Relaxed structures from a DFT study of Si on Hf's site near the interface of amorphous HfO2 on amorphous InGaZn4O7

They can include metastable forms and reference structures, such as a clean host or a free molecule. Learned potentials proposed many of the starting structures, and made any amorphous part.

A periodic cell (Ga11Hf39In11O157SiZn44, charge +2), relaxed in r2SCAN:
263
Lattice="11 0 0 0 11 0 0 0 26.5684" pbc="T T T"
O 4.383 8.575 0.131
O 10.915 7.126 0.576
O 2.905 6.471 0.651
In 1.458 2.579 0.753
O 9.685 9.509 0.917
O 6.708 8.949 0.99
Zn 0.098 10.832 1.042
Zn 7.304 7.106 1.147
O 6.143 5.537 1.322
O 1.845 9.977 1.304
Zn 5.901 1.778 1.419
O 1.263 4.5 1.435
Zn 2.823 8.361 1.429
O 5.164 10.969 1.513
In 7.955 10.499 1.628
O 10.836 1.615 1.977
Zn 4.393 6.041 1.962
Zn 3.287 0.076 2.059
Zn 10.134 7.95 2.199
O 7.778 1.46 2.275
O 2.612 1.881 2.377
O 5.402 3.224 2.571
Zn 5.46 9.181 2.593
Ga 9.276 2.388 2.739
O 8.867 4.154 2.655
Zn 6.901 4.372 2.712
O 8.385 7.281 2.797
O 4.173 7.809 2.867
Zn 1.449 5.202 3.179
Zn 0.963 1.857 3.648
O 3.439 5.41 3.574
O 0.094 6.541 3.64
O 7.008 9.99 3.608
In 3.704 3.217 3.697
O 10.217 9.204 3.934
O 3.973 10.593 3.939
In 9.021 5.733 4.112
Zn 5.752 0.279 4.409
O 1.688 3.531 4.378
O 9.926 1.908 4.479
Zn 8.175 8.733 4.486
O 7.065 4.907 4.616
Ga 3.556 7.035 4.612
O 2.16 8.402 4.552
Zn 10.103 10.986 4.707
Ga 0.384 7.987 4.766
O 1.264 0.343 5.046
O 5.001 2.094 5.02
Ga 2.726 10.076 5.131
Zn 6.355 3.384 5.489
O 8.244 7.226 5.675
O 5.029 7.425 5.669
Zn 1.02 4.707 5.847
O 10.022 4.988 5.841
Zn 9.542 3.086 6.078
O 2.366 6.118 6.124
Zn 6.496 6.182 6.091
O 8.852 10.451 6.102
O 5.972 10.886 6.408
Ga 1.186 1.382 6.605
O 0.086 7.98 6.582
O 7.75 2.464 6.734
Zn 4.671 1.374 6.785
Zn 5.267 9.01 6.765
O 0.451 3.026 6.87
O 5.348 4.536 6.859
O 3.27 9.562 6.862
Ga 7.652 0.555 6.957
In 9.447 6.598 7.312
Zn 10.175 9.63 7.318
O 2.849 1.188 7.381
Zn 3.697 5.355 7.372
Zn 1.981 7.744 7.5
O 0.101 0.347 7.687
O 7.595 5.603 7.973
In 6.567 3.737 8.446
O 6.22 8.395 8.369
O 5.234 2.091 8.52
Ga 2.687 10.542 8.482
Zn 0.645 3.909 8.646
O 3.47 6.93 8.608
O 10.722 5.609 8.664
O 9.333 8.472 8.699
O 7.673 0.357 8.786
O 2.595 4.205 8.844
O 1.487 9.168 8.845
Zn 3.321 2.436 9.222
Ga 0.271 0.992 9.421
Zn 4.532 8.347 9.563
O 4.219 10.321 9.642
Zn 5.76 0.625 9.656
In 6.773 6.536 9.657
O 2.075 0.871 9.824
O 10.687 2.662 9.792
In 7.715 9.459 9.823
O 5.334 5.011 10.041
In 10.877 8.979 10.187
In 3.241 5.634 10.325
Ga 10.362 5.931 10.411
O 10.135 10.951 10.369
Zn 8.243 1.459 10.496
O 7.376 3.238 10.463
O 8.54 6.172 10.791
O 6.193 8.213 10.793
O 0.582 7.192 10.932
O 4.1 2.229 11.056
O 6.909 0.072 11.177
O 3.7 7.533 11.253
Zn 5.574 3.517 11.406
O 9.013 8.969 11.509
In 3.442 0.069 11.557
Zn 10.815 2.688 11.742
Zn 8.444 4.404 11.697
O 10.489 4.619 11.726
Zn 2.029 8.102 12.034
O 1.671 9.999 11.999
O 2.496 4.82 12.139
Zn 9.569 10.714 12.248
O 9.143 1.676 12.319
Zn 2.778 2.827 12.39
Zn 8.366 7.439 12.469
Ga 5.092 7.866 12.525
O 6.577 6.778 12.721
O 4.848 9.693 12.899
O 1.074 1.979 12.975
Zn 0.656 5.464 13.054
Zn 6.517 10.707 13.051
O 5.29 4.014 13.304
O 3.786 1.038 13.43
O 8.201 4.195 13.639
O 1.368 7.197 13.595
Zn 1.215 10.962 13.691
Zn 3.603 5.178 13.842
O 9.58 6.747 13.836
O 6.669 1.527 13.913
Ga 8.322 2.345 13.868
O 10.306 10.095 13.923
Zn 6.482 5.356 13.997
O 4.159 7.102 13.991
Zn 10.771 8.2 14.222
O 3.001 3.286 14.394
O 7.41 9.346 14.461
Zn 4.122 10.462 14.629
Hf 4.89 2.334 14.677
O 10.956 4.359 14.67
O 2.39 9.69 14.84
Hf 1.192 2.772 15.033
O 9.419 1.694 15.243
Hf 9.288 5.36 15.287
Hf 2.579 7.565 15.252
O 7.311 6.513 15.359
O 1.149 0.842 15.513
Hf 9.027 10.454 15.522
Si 7.254 8.14 15.648
O 2.725 5.653 15.747
O 4.863 0.691 15.996
O 0.672 7.983 16.008
O 5.066 3.644 16.191
O 8.064 4.004 16.301
O 8.729 8.473 16.285
O 7.695 0.477 16.646
O 6.073 8.571 16.663
O 10.459 10.086 16.797
Hf 1.53 10.198 16.8
O 1.846 3.233 16.884
O 3.129 8.605 16.972
O 9.829 6.045 17.105
O 5.118 6.083 17.136
Hf 8.803 2.251 17.201
Hf 3.342 4.678 17.398
Hf 6.465 4.609 17.562
Hf 10.386 7.937 17.581
Hf 5.921 0.44 17.746
O 10.267 3.55 18.015
Hf 4.674 7.826 17.983
O 1.959 0.645 18.071
O 7.124 2.613 18.271
O 10.065 1.087 18.35
Hf 0.9 2.239 18.522
O 0.871 9.083 18.513
O 4.867 4.114 18.726
O 2.971 6.241 18.657
O 4.904 9.934 18.687
O 7.665 5.778 18.77
O 8.994 8.603 19.014
O 7.405 0.164 19.171
Hf 9.571 5.118 19.198
O 5.049 1.494 19.276
O 2.282 3.756 19.301
O 0.191 6.693 19.305
Hf 9.271 10.622 19.599
O 5.639 7.452 19.801
Hf 4.115 3.169 20.298
O 8.66 3.527 20.301
Hf 1.771 5.579 20.262
Hf 7.689 7.664 20.308
Hf 7.19 1.938 20.425
Hf 1.092 8.738 20.418
O 0.625 1.892 20.506
Hf 4.373 10.833 20.458
O 2.427 10.235 20.583
O 10.902 4.597 20.766
O 8.961 1.07 20.94
O 8.912 6.315 21.011
O 2.572 7.464 21.032
O 10.849 10.259 20.979
O 3.377 1.504 21.244
O 5.897 3.369 21.182
O 8.31 9.478 21.305
O 3.493 4.878 21.389
O 6.094 0.477 21.476
Hf 10.043 2.712 21.559
Hf 4.688 7.25 21.665
O 4.746 9.334 21.777
Hf 1.593 0.662 21.881
O 10.944 7.863 22.061
O 6.715 7.904 22.17
O 1.316 5.729 22.46
O 5.787 5.815 22.635
Hf 10.138 5.887 22.595
O 7.814 2.485 22.694
Hf 6.597 9.958 22.686
O 1.575 2.982 22.787
Hf 9.936 9.797 22.858
O 10.797 1.028 22.96
O 1.461 9.667 23.01
Hf 6.49 4.003 23.052
O 10.239 3.869 23.232
Hf 2.768 4.4 23.296
O 3.687 7.355 23.422
Hf 1.632 7.603 23.377
O 4.569 3.383 23.618
O 8.258 5.404 23.587
O 8.279 10.786 23.569
O 8.891 8.146 23.748
O 2.4 0.848 23.807
Hf 7.094 7.046 24.116
O 5.71 0.563 24.26
Hf 0.443 2.376 24.474
O 10.974 6.706 24.522
O 6.086 8.87 24.508
Hf 7.736 1.399 24.646
Hf 4.059 1.768 24.849
O 2.446 5.684 24.841
O 10.704 9.727 24.829
O 7.125 3.461 25.04
Zn 9.093 4.054 24.957
Hf 1.792 10.35 25.057
O 9.501 2.047 25.162
O 2.121 8.348 25.241
O 2.366 2.985 25.348
O 5.598 6.04 25.256
Hf 3.915 7.112 25.477
O 10.976 4.07 25.736
Hf 9.841 8.095 25.661
O 3.646 10.976 25.815
O 0.835 0.923 26.049
O 8.132 7.076 25.953
Hf 5.547 10.135 26.076
O 7.274 0.325 26.326
Zn 5.863 4.349 26.306
O 5.004 2.583 26.417
Hf 1.048 5.681 26.372

A periodic cell (Ga11Hf39In11O157SiZn44, charge -1, net moment 1 μB), relaxed in r2SCAN:
263
Lattice="11 0 0 0 11 0 0 0 26.5684" pbc="T T T"
O 4.35 8.568 0.181
O 10.933 7.093 0.531
O 2.933 6.434 0.662
O 9.702 9.476 0.798
In 1.427 2.485 0.859
O 6.724 8.94 0.964
Zn 7.327 7.091 1.134
Zn 0.136 10.764 1.067
O 6.166 5.535 1.292
O 1.86 9.945 1.396
Zn 5.885 1.775 1.466
O 1.252 4.452 1.482
Zn 2.843 8.333 1.516
O 5.139 10.968 1.526
In 7.983 10.47 1.598
O 10.823 1.549 1.997
Zn 4.431 5.993 1.991
Zn 3.29 0.038 2.176
O 7.791 1.438 2.231
Zn 10.159 7.915 2.177
O 2.594 1.837 2.475
O 5.339 3.266 2.516
Zn 5.525 9.121 2.606
O 8.866 4.134 2.658
Zn 6.888 4.36 2.708
Ga 9.268 2.37 2.76
O 8.417 7.268 2.752
O 4.214 7.78 2.882
Zn 1.45 5.196 3.216
O 3.433 5.411 3.591
O 0.104 6.551 3.614
O 7.033 9.989 3.588
Zn 0.952 1.853 3.729
In 3.707 3.221 3.739
O 10.251 9.212 3.858
O 3.98 10.584 4.011
In 9.012 5.745 4.113
Zn 5.77 0.284 4.391
O 1.681 3.546 4.401
O 9.937 1.908 4.488
O 2.18 8.401 4.531
Zn 8.223 8.798 4.545
O 7.055 4.935 4.602
Ga 3.569 7.024 4.642
Ga 0.398 7.999 4.74
Zn 10.149 10.972 4.7
O 5.023 2.1 5.009
O 1.234 0.313 5.106
Ga 2.725 10.059 5.194
Zn 6.37 3.404 5.48
O 8.294 7.243 5.648
O 5.053 7.42 5.658
O 10.04 5.011 5.844
Zn 1.037 4.73 5.87
Zn 9.555 3.114 6.1
Zn 6.528 6.207 6.12
O 8.876 10.401 6.059
O 2.385 6.139 6.165
O 5.995 10.902 6.374
O 0.109 8.005 6.552
Ga 1.143 1.382 6.665
O 7.762 2.457 6.683
Zn 5.368 9.018 6.704
Zn 4.643 1.364 6.758
O 5.314 4.541 6.841
Ga 7.69 0.551 6.9
O 0.462 3.057 6.886
O 3.287 9.504 6.898
In 9.468 6.628 7.321
Zn 10.223 9.638 7.348
O 2.822 1.127 7.363
Zn 3.69 5.369 7.444
Zn 1.98 7.756 7.529
O 0.01 0.402 7.749
O 7.607 5.605 7.92
O 6.381 8.389 8.25
In 6.5 3.739 8.402
O 5.151 2.064 8.499
Ga 2.699 10.522 8.499
Zn 0.687 4.016 8.645
O 7.743 0.346 8.72
O 10.773 5.725 8.722
O 3.463 6.973 8.707
O 9.412 8.479 8.723
O 1.429 9.203 8.839
O 2.642 4.229 8.895
Zn 3.304 2.431 9.283
Zn 4.663 8.378 9.346
Ga 0.277 1.002 9.492
Zn 5.786 0.616 9.579
O 4.238 10.293 9.623
In 6.834 6.508 9.653
O 2.094 0.848 9.839
O 10.816 2.721 9.756
In 7.733 9.423 9.774
O 5.328 5.051 10.074
O 7.201 3.204 10.296
In 10.903 9.014 10.281
Zn 8.244 1.477 10.366
In 3.301 5.659 10.404
O 10.161 0.015 10.544
Ga 10.347 6.037 10.477
O 6.163 8.2 10.714
O 8.512 6.089 10.845
O 6.934 0.075 11.073
O 4.069 2.175 11.14
O 0.609 7.245 11.105
Zn 5.556 3.487 11.399
O 9.003 8.869 11.472
In 3.484 0.046 11.571
Zn 8.508 4.31 11.634
Zn 10.89 2.813 11.687
O 10.618 4.74 11.747
O 3.712 7.305 11.673
O 8.987 2.394 11.909
O 1.726 10 12.037
O 2.564 4.707 12.174
Zn 2.076 8.14 12.191
Ga 5.287 7.969 12.347
Zn 9.551 10.556 12.367
Zn 2.735 2.702 12.496
O 4.822 9.712 12.798
Zn 8.269 7.686 12.881
Zn 6.532 10.741 12.93
O 0.979 1.984 12.999
Zn 0.889 5.52 12.981
O 6.512 6.827 13.002
O 5.234 3.959 13.343
O 3.688 0.929 13.563
Ga 8.218 2.272 13.596
O 6.506 1.596 13.709
O 8.23 4.156 13.751
Zn 3.57 4.947 13.848
O 1.629 7.19 13.829
Zn 1.135 10.76 13.759
O 9.237 0.788 13.902
O 7.604 9.421 13.915
O 10.48 9.616 13.89
Zn 6.567 5.232 14.013
O 9.333 6.681 14.282
Zn 10.837 7.834 14.475
O 2.912 3.152 14.582
O 0.253 4.598 14.587
Zn 4.128 10.229 14.65
Hf 4.821 2.227 14.694
Hf 0.886 2.667 14.981
O 2.284 9.657 15.122
Hf 8.869 10.255 15.149
O 4.662 8.138 15.152
Hf 9.422 4.962 15.377
O 0.777 0.712 15.52
O 3.232 5.727 15.578
Hf 2.581 7.651 15.61
O 6.776 6.282 15.743
O 9.959 2.824 15.786
O 5 0.554 15.998
Si 5.904 7.642 16.098
O 5.006 3.679 16.206
O 7.84 0.653 16.287
O 0.709 7.509 16.316
O 7.846 3.919 16.364
O 10.055 9.404 16.543
O 6.689 9.006 16.589
O 1.639 3.236 16.849
Hf 1.167 10.285 16.916
Hf 3.25 4.43 17.125
Hf 8.77 2.218 17.317
O 9.671 5.836 17.317
O 5.167 6.884 17.381
Hf 6.206 10.81 17.405
Hf 6.435 4.86 17.457
O 2.703 8.761 17.466
Hf 10.336 7.686 17.764
O 2.037 0.646 17.999
O 10.3 0.841 18.035
O 2.772 6.07 18.316
Hf 0.905 2.193 18.492
O 10.138 3.319 18.529
O 4.79 4.326 18.564
O 7.524 3.272 18.692
Hf 3.945 7.801 18.682
O 0.249 9.448 18.734
O 4.953 9.779 18.702
O 7.647 0.465 18.794
O 8.712 8.599 18.776
O 7.449 5.968 18.859
O 5.212 1.548 19.215
O 2.299 3.682 19.229
Hf 9.038 4.798 19.399
O 0.452 7.012 19.418
Hf 9.438 10.531 19.475
O 5.571 7.474 19.952
Hf 4.193 3.168 20.111
Hf 1.777 5.523 20.132
Hf 7.629 7.713 20.244
Hf 4.445 10.925 20.321
Hf 7.2 1.963 20.449
Hf 1.094 8.755 20.439
O 2.49 10.233 20.406
O 0.798 1.889 20.499
O 2.879 7.522 20.508
O 9.097 1.207 20.689
O 10.873 4.658 20.689
O 8.957 6.401 20.894
O 8.491 3.708 21.013
O 5.863 3.42 21.134
O 8.508 9.468 21.121
O 10.941 10.346 21.075
O 3.434 1.524 21.183
O 3.518 4.933 21.183
O 6.233 0.334 21.267
Hf 10.236 2.675 21.534
Hf 1.699 0.573 21.842
Hf 4.754 7.425 21.789
O 4.637 9.487 21.868
O 10.935 7.96 22.08
O 6.736 8.079 22.2
O 1.379 5.93 22.281
Hf 10.171 5.845 22.465
O 7.484 2.213 22.744
O 5.796 5.891 22.654
Hf 9.81 9.781 22.785
Hf 6.397 10.095 22.846
O 10.913 1.172 22.879
O 1.781 9.636 22.929
O 1.783 3.268 22.974
Hf 6.637 4.036 22.961
O 10.318 3.88 23.194
Hf 3.012 4.697 23.162
O 8.29 5.456 23.446
O 3.502 7.178 23.356
Hf 1.478 7.664 23.513
O 8.227 10.782 23.537
O 4.662 3.492 23.655
O 2.359 0.955 23.787
O 8.837 8.197 23.763
Hf 7.1 7.057 24.104
O 5.658 0.486 24.217
Hf 0.58 2.422 24.474
O 10.914 6.642 24.479
O 5.913 8.788 24.537
O 10.845 9.563 24.622
Hf 7.74 1.449 24.679
Hf 4.061 1.885 24.862
Zn 9.191 4.075 24.933
O 2.424 5.641 24.878
O 9.559 2.003 25.019
O 7.268 3.563 24.977
Hf 1.864 10.392 25.024
O 5.577 6.059 25.246
O 2.156 8.374 25.292
Hf 3.902 7.123 25.503
O 2.424 2.858 25.619
Hf 9.835 8.078 25.645
O 3.649 0.017 25.785
O 0.002 4.024 25.753
O 8.156 7.017 25.912
O 0.801 0.832 26.014
Hf 5.511 10.123 26.149
O 7.277 0.265 26.28
O 5.218 2.529 26.319
Zn 5.95 4.37 26.269
Hf 1.08 5.61 26.431

A periodic cell (Ga11Hf39In11O157SiZn44, charge +1, net moment 1 μB), relaxed in r2SCAN:
263
Lattice="11 0 0 0 11 0 0 0 26.5684" pbc="T T T"
O 4.388 8.564 0.144
O 10.914 7.126 0.577
In 1.488 2.567 0.738
O 2.899 6.472 0.658
O 9.698 9.514 0.897
O 6.736 8.954 0.961
Zn 0.124 10.824 1.032
Zn 7.321 7.097 1.135
O 6.142 5.539 1.304
Zn 5.879 1.775 1.429
O 1.278 4.486 1.422
O 1.844 9.963 1.362
Zn 2.832 8.355 1.458
O 5.16 10.96 1.521
In 7.965 10.503 1.61
O 10.852 1.613 1.956
Zn 4.402 6.032 1.972
Zn 3.293 0.058 2.095
Zn 10.139 7.955 2.199
O 7.79 1.46 2.25
O 2.619 1.875 2.372
O 5.401 3.234 2.567
O 8.875 4.151 2.646
Zn 5.5 9.139 2.56
Ga 9.288 2.385 2.719
Zn 6.907 4.372 2.694
O 8.395 7.273 2.788
O 4.192 7.801 2.889
Zn 1.463 5.187 3.172
Zn 0.97 1.843 3.644
O 3.446 5.404 3.58
O 0.102 6.513 3.645
O 7.012 9.976 3.595
In 3.713 3.206 3.698
O 10.238 9.176 3.916
O 3.939 10.604 3.972
In 9.018 5.731 4.111
Zn 5.737 0.219 4.417
O 1.693 3.516 4.37
O 9.934 1.893 4.456
Zn 8.185 8.739 4.5
O 7.067 4.898 4.608
Ga 3.562 7.019 4.641
O 2.164 8.384 4.564
Zn 10.127 10.966 4.671
Ga 0.39 7.957 4.771
O 5.007 2.058 5.002
O 1.232 0.318 5.061
Ga 2.712 10.056 5.162
Zn 6.35 3.362 5.455
O 8.241 7.221 5.674
O 5.019 7.406 5.733
Zn 1.007 4.687 5.833
O 10.008 4.978 5.846
O 8.844 10.415 6.034
Zn 9.526 3.073 6.06
O 2.349 6.097 6.11
Zn 6.49 6.153 6.092
O 5.958 10.829 6.43
Ga 1.13 1.356 6.624
O 0.075 7.97 6.587
Zn 4.627 1.34 6.743
O 7.738 2.43 6.685
O 5.318 4.507 6.823
Ga 7.657 0.523 6.91
O 0.422 3.012 6.862
Zn 5.281 8.956 6.877
O 3.252 9.527 6.89
In 9.418 6.58 7.327
Zn 10.12 9.612 7.309
O 2.808 1.155 7.357
Zn 3.671 5.328 7.377
Zn 1.942 7.732 7.503
O 0.05 0.321 7.72
O 7.545 5.621 7.971
In 6.525 3.726 8.416
O 5.179 2.071 8.465
Ga 2.658 10.535 8.48
Zn 0.625 3.94 8.634
O 3.394 6.908 8.609
O 6.158 8.37 8.626
O 7.745 0.283 8.719
O 10.633 5.599 8.725
O 9.299 8.452 8.691
O 2.575 4.199 8.833
O 1.472 9.159 8.88
Zn 3.3 2.436 9.212
Zn 5.792 0.569 9.465
Ga 0.244 0.969 9.456
Zn 4.388 8.345 9.576
O 4.204 10.321 9.611
In 6.74 6.479 9.714
O 2.06 0.862 9.816
O 10.726 2.665 9.771
In 7.674 9.377 9.885
O 5.276 4.985 9.994
In 10.84 8.96 10.179
In 3.232 5.652 10.328
Zn 8.255 1.409 10.439
O 7.308 3.179 10.354
Ga 10.293 5.923 10.488
O 10.144 10.973 10.504
O 8.46 6.006 10.935
O 0.581 7.177 10.929
O 6.844 0.035 11.012
O 4.054 2.242 11.062
O 3.783 7.577 11.295
O 6.489 7.854 11.276
Zn 5.593 3.48 11.367
In 3.477 0.125 11.519
O 9.078 8.873 11.472
Zn 10.886 2.692 11.711
Zn 8.5 4.152 11.782
O 10.541 4.613 11.763
Zn 2.053 8.103 12.008
O 1.762 10.014 12.034
O 9.078 2.062 12.143
O 2.469 4.843 12.11
Zn 2.74 2.869 12.386
Zn 9.541 10.58 12.359
Zn 8.217 7.44 12.475
Ga 5.192 8.033 12.654
O 4.86 9.87 12.863
Zn 6.466 10.965 12.896
O 1.056 1.983 13.026
Zn 0.71 5.469 13.035
O 5.197 4.21 13.143
O 3.621 1.075 13.451
O 6.462 1.87 13.592
O 1.38 7.211 13.588
Zn 1.336 10.963 13.713
O 8.193 10.996 13.724
Ga 8.316 2.118 13.84
O 8.226 4.101 13.792
Zn 3.619 5.271 13.753
O 6.799 8.072 13.838
O 9.471 6.718 13.858
O 4.186 7.166 13.975
O 10.577 10.027 13.971
Zn 10.722 8.121 14.245
O 2.973 3.384 14.403
Zn 6.49 4.842 14.404
Hf 4.815 2.396 14.582
Zn 4.169 10.541 14.628
O 0.054 4.424 14.686
O 2.478 9.714 14.893
Hf 1.179 2.788 15.045
Hf 2.592 7.582 15.228
O 9.546 1.84 15.302
Hf 9.331 5.296 15.278
Si 7.11 7.856 15.421
O 1.179 0.819 15.539
Hf 9.137 10.546 15.482
O 7.252 6.22 15.632
O 2.749 5.692 15.745
O 8.527 8.613 15.78
O 5.511 3.785 15.866
O 4.914 0.829 15.952
O 0.698 7.953 16.025
O 6.025 8.525 16.436
O 8.202 4.04 16.484
O 7.74 0.535 16.59
Hf 1.541 10.159 16.826
O 1.853 3.247 16.899
O 10.479 9.998 16.867
O 3.132 8.597 17.001
O 9.813 6.094 17.107
Hf 8.847 2.28 17.235
O 5.002 6.112 17.25
Hf 6.468 4.682 17.512
Hf 3.198 4.835 17.496
Hf 10.445 7.92 17.63
Hf 5.993 0.624 17.709
Hf 4.78 7.985 17.901
O 1.981 0.63 18.065
O 10.337 3.569 18.07
O 7.062 2.59 18.213
O 10.109 1.08 18.351
Hf 0.915 2.241 18.535
O 4.769 3.994 18.519
O 0.953 9.017 18.548
O 4.976 10.039 18.602
O 2.76 6.263 18.741
O 7.63 5.832 18.797
O 8.922 8.611 18.899
O 7.424 0.203 19.136
Hf 9.541 5.14 19.183
O 5.08 1.533 19.312
O 0.111 6.696 19.328
O 2.23 3.765 19.353
Hf 9.267 10.616 19.576
O 5.612 7.522 19.777
O 8.646 3.508 20.238
Hf 4.115 3.195 20.25
Hf 7.67 7.668 20.279
Hf 7.178 1.951 20.428
Hf 1.698 5.547 20.357
Hf 4.393 10.862 20.416
O 0.601 1.904 20.512
Hf 1.126 8.756 20.468
O 2.448 10.262 20.572
O 10.835 4.619 20.804
O 8.956 1.063 20.924
O 8.88 6.326 21.015
O 10.843 10.256 20.957
O 5.896 3.437 21.125
O 2.545 7.449 21.122
O 3.371 1.542 21.186
O 8.317 9.47 21.259
O 3.465 4.862 21.401
O 6.092 0.488 21.467
Hf 10.008 2.712 21.557
Hf 4.676 7.275 21.665
O 4.741 9.361 21.749
Hf 1.599 0.693 21.872
O 10.942 7.844 22.063
O 6.704 7.921 22.16
O 1.291 5.692 22.507
O 7.798 2.504 22.637
O 5.769 5.828 22.609
Hf 10.097 5.895 22.612
Hf 6.584 9.964 22.683
O 1.549 2.953 22.77
Hf 9.936 9.796 22.845
O 10.799 1.014 22.959
Hf 6.482 4.023 23.036
O 1.452 9.65 22.969
O 10.206 3.859 23.24
Hf 2.756 4.353 23.323
O 3.709 7.392 23.438
Hf 1.64 7.578 23.377
O 8.275 10.796 23.537
O 4.572 3.367 23.596
O 8.233 5.412 23.569
O 8.89 8.148 23.734
O 2.457 0.817 23.759
Hf 7.084 7.054 24.108
O 5.71 0.556 24.237
Hf 0.406 2.382 24.471
O 10.967 6.705 24.533
O 6.089 8.88 24.504
Hf 7.726 1.402 24.638
Hf 4.077 1.749 24.842
O 2.448 5.692 24.836
O 10.708 9.726 24.806
O 7.119 3.457 25.011
Zn 9.076 4.063 24.976
Hf 1.8 10.348 25.009
O 9.491 2.024 25.16
O 5.594 6.033 25.235
O 2.121 8.356 25.234
O 2.359 2.992 25.289
Hf 3.918 7.112 25.487
O 10.964 4.073 25.737
Hf 9.841 8.099 25.66
O 3.642 10.96 25.806
O 8.143 7.063 25.93
O 0.861 0.92 26.025
Hf 5.547 10.125 26.094
O 7.271 0.329 26.306
Zn 5.854 4.335 26.301
O 4.979 2.573 26.411
Hf 1.046 5.684 26.373
